DFT results

1. Cu₂ZnTiS₄ [I4̄2m]: PBEsol volume 18.5 Å³/atom
2. TiAl3-type VPd$_3$, under biaxial strain of +2.4% in the (001) plane, other dimensions fixed: revPBE density of states within about 0.2 eV of the Fermi level 0.859 states/eV per atom, mean Fermi velocity 2.904 10⁵ m/s, spin polarisation near the Fermi level 49.29 %, largest spin moment on one atom 1.067 μB
3. Li2AuSn [F-43m], +1.2% biaxial strain in the (111) plane: rev-vdW-DF2 calculated band gap 0.00 eV
4. Pd3Ni3GeSi2 [P-6]: PET-OMat-S (machine-learned potential) formation energy -0.57 eV/atom
5. YZnGaO4 [R3m], +1.6% biaxial strain in the (10-10) plane, other dimensions held: BLYP (remark: doubtful) hole mass (harmonic mean over directions) 1.732 m_e
6. magnesium germanium nitride (MgGeN$_2$) [P3m1], [1-100]–[0001] shear strain: +4.5%: PET-MAD-S 1.6+D3(BJ) (machine-learned potential) lowest optical phonon at the zone centre (negative if imaginary) 166.0 cm⁻¹
7. magnesium titanate (MgTiO$_3$) [R3m]: r2SCAN formation energy -2.93 eV/atom [measured: MgTiO3 (R-3): formation enthalpy -1576.2 kJ/mol]
8. CuZrN$_2$ [R-3m]: MACE-MPA-0 (machine-learned potential) volume 11.0 Å³/atom
9. GaBNAs [P-6m2]: PBE+D3(BJ) volume 16.8 Å³/atom
10. Au$_2$AgIn$_2$ [P3m1], 6 GPa: PBE+D3(BJ) volume 18.9 Å³/atom
11. MgAl$_4$ZrN$_6$ [Cm]: PBE0@PBE calculated smallest direct gap 5.629 eV
12. bcc iron: r2SCAN+rVV10 magnetic moment 2.60 μB/atom [measured: saturation moment per atom 2.221 μB (0 K)]